Calculated properties

α-cristobalite SiO2(101) with 4.9 single silanols per nm², band of the bend of CH bonded to two C and Hf (mixed with the C-C stretch of CH bonded to two C and Hf; the 3rd highest in wavenumber of 7 such; 3 modes per cell) at the reacting site after the step O-H* + Hf(MeCp)2Me(OMe) → O-Hf(MeCp)Me(OMe)* + MeCpH, 1.6 nm² cell by r2SCAN+rVV10 (remark: the product may have lower forms) → weight of the assigned motion in the band 63 %
OH-covered monoclinic HfO$_{2}$(-111) (2.3 terminal OH nm⁻², 2.3 bridging OH nm⁻²), band of the bend of OH bonded to two Hf (mixed with the bend of CH bonded to two C and Ru; the 2nd highest in wavenumber of 4 such; one mode per cell) at the reacting site after the step O-H* + RuCp2 → O-Ru(C5H5)* + CpH, 1.3 nm² cell by r2SCAN+rVV10 (remark: the product may have lower forms) → weight of the assigned motion in the band 75 %
bare Al(111) surface, band of the bend of CH bonded to two C (mixed with the bend of CH bonded to two C and Ru; bend of CH bonded to Al and two C; the 2nd highest in wavenumber of 6 such; one mode per cell) at the reacting site after the step RuCp2 → Ru(C5H5)* + C5H5*, 1.1 nm² cell by r2SCAN+rVV10 (remark: the product may have lower forms) → weight of the assigned motion in the band 56 %
β-Si$_{3}$N$_{4}$(0001) surface terminated with 6.0 NH$_{2}$ and 6.0 NH per nm², band of the rock of CH2 bonded to C and N (mixed with the rock of CH3 bonded to C; rock of CH3 bonded to N; the higher in wavenumber of 2 such; one mode per cell) at the reacting site before the step N-Hf(NH2)(NEtMe)2* + NH3 → N-Hf(NH2)2(NEtMe)* + HNEtMe (earlier: Hf(NEtMe)4 binds at N-H and loses NEtMe as HNEtMe, then NH3 replaces the grafted group's NEtMe with NH2, releasing HNEtMe), 1.5 nm² cell by r2SCAN+rVV10 → weight of the assigned motion in the band 23 %